First-principles data

## Ga2O3 in C2/m, β-gallia-type structure, axes b < c < a, β = 104°, in shear on (100) along [001], other stresses relaxed
r²SCAN results
remark: not checked against measurements
engineering shear strain at peak shear stress: 21.9 %